DFT results

Q: What does HSE06 give for Al$_{2}$SiO$_{5}$ (Pnnm)?
A: The E$_{f}$ is -3.07 eV/atom.
Measurements on it find a formation enthalpy of -617 kcal/mol, or -3.344 eV/atom (andalusite, 298 K).

Task: estimate the HISS result for the (11-20) surface of Sc4PtCu2Al (R-3m) (11.5 Å film).
Answer: mean density of states in a window of roughly ±0.2 eV centred on E$_{F}$ 0.546 states/eV per atom

Q: What does r2SCAN give for a (100) slab of PdCuIn$_{4}$ (I422) (6.6 Å thick film)?
A: The mean distance to the closest neighbouring atom is 2.719 Å, the film thickness (nucleus to nucleus) is 5.650 Å and the min. internuclear distance is 2.696 Å.

Task: estimate the PET-OMat-S (machine-learned potential) result for G-phase Ti$_{6}$Co$_{7}$Al$_{16}$.
Answer: E$_{f}$ -0.52 eV/atom

Q: What does BEEF-vdW give for Mg$_{2}$Ni$_{4}$C (I4$_{1}$/amd)?
A: The calculated E$_{gap}$ is 0.00 eV.

Q: What does PBEsol give for Ba$_{2}$CuAu$_{4}$Sb$_{3}$ (P$\bar{4}$m2)?
A: The mean atomic volume is 24.4 Å³ per atom.

Q: What does HSE06 give for TbPdIn (P$\bar{6}$2m)?
A: The calculated E$_{gap}$ is 0.00 eV.

Task: estimate the PBEsol result for the (010) surface of Zr4Co (Ibam) (12.6 Å film).
Answer: mean density of states in a window of roughly ±0.2 eV centred on E$_{F}$ 1.401 states/eV per atom

Task: estimate the vdW-DF3-opt2 result for a (100)-oriented slab of InGaN$_{2}$ (~8 Å thick ({11-20} of the parent hexagonal lattice), outermost In replaced by Y).
Answer: ionization potential (IP) 4.21 eV

Task: estimate the HSE06 result for a Ce-for-Ti substitution (CeTi) in ramsdellite titanium dioxide (1 out of 8).
Answer: energy of substitution 0.00 eV

Task: estimate the PBEsol result for W$_{6}$Ag (C2/m).
Answer: mean density of states in a window of roughly ±0.2 eV centred on E$_{F}$ 0.547 states/eV per atom, Hill-averaged shear modulus G$_{H}$ 110.1 GPa, E$_{VRH}$ 293.2 GPa, ν$_{H}$ 0.331, aggregate compressional wave velocity V$_{P}$ 4.903 km s⁻¹ and aggregate shear-wave velocity V$_{S}$ 2.463 km s⁻¹

Q: What does HSE06 give for the (111) surface of Hf6Al2N (Fm-3m) (20.1 Å film)?
A: The vacuum work function is 4.26 eV.